DFT results

When Hf2S2Se8Sn3 (P3m1) (under biaxial strain of +1.5% in the (0001) plane) is calculated with HSE06+D3, the computed bandgap energy is 1.37 eV.

We ran PBEsol on Ni (Pm-3n) and found that its R(589 nm) is 59.67 %, its refractive index at a wavelength of 589 nm is 3.033, its absorption index k at 589 nm is 3.717, its refractive index at a wavelength of 193 nm is 0.929 and its absorption index k at 193 nm is 2.068. When Ni (Fm-3m) is measured, the refractive index is 1.75 (at 539.1 nm).

When CdFe3N4 (Pc) is calculated with vdW-DF-cx (remark: doubtful: it includes the strain energy of another functional's geometry), the formation energy from the elements is -0.15 eV/atom.

When Ag2Nb (P6/mmm) is calculated with BLYP, the bulk modulus B is 116 GPa.

When PSiV (P4/nmm) is calculated with HSE12s, the cell volume per atom is 12.8 Å³ per atom.

When Br6K2Ta (Fm-3m) (lattice parameters set to K2TaCl6 values) is calculated with LDA, the density of electronic states g(E) within roughly 0.2 eV on either side of the Fermi level is 0.487 states/eV per atom.

We ran mBEEF on SrCoZn3 (Pm-3m) (at 15 GPa) and found that its density of electronic states g(E) within roughly 0.2 eV on either side of the Fermi level is 0.386 states/eV per atom.

When AuCu3 (I4/mmm) (+4.5% uniaxial deformation along [001], cell otherwise fixed) is calculated with r2SCAN, the ⟨dNN⟩ is 2.646 angstrom, the shortest Cu–neighbor distance in the first coordination shell is 2.646 angstrom and the longest Cu–X distance (X = first-shell neighbor) is 2.703 angstrom.

When Ba6O8Ti (Fm-3m) is calculated with SevenNet-l3i5 (machine-learned potential), the lowest q = 0 optical phonon frequency ν_opt (minus sign if imaginary) is -122.4 cm-1.

When BaF6Mo (R-3) (applied [11-20]–[0001] shear of +1.12%) is calculated with PBEsol, the magnetic moment per atom is 0.25 μB/atom.

We ran r2SCAN on MgMo2O8Pb (I-4) and found that its formation energy from the elements is -2.18 eV/atom.

We ran MACE-MPA-0 (machine-learned potential) on HfN2O8Sr (P-3) and found that its cell volume per atom is 12.1 Å³ per atom.

We ran PET-MAD-S 1.6 (machine-learned potential) on Ir7Pb6Y4 (Im-3m) (ε_[001] = +0.5%, uniaxial) and found that its cell volume per atom is 20.6 Å³ per atom.

When Cl6MgZn2 (C2/m) is calculated with optB86b-vdW, the computed bandgap energy is 4.33 eV.

When Bi2ZnZr6 (P-62m) is calculated with AM05 (remark: doubtful: it includes the strain energy of another functional's geometry), the formation energy from the elements is -0.38 eV/atom.

We ran SevenNet-0 (machine-learned potential) on CoNi2Pb (F-43m) and found that its lowest q = 0 optical phonon frequency ν_opt (minus sign if imaginary) is 109.6 cm-1.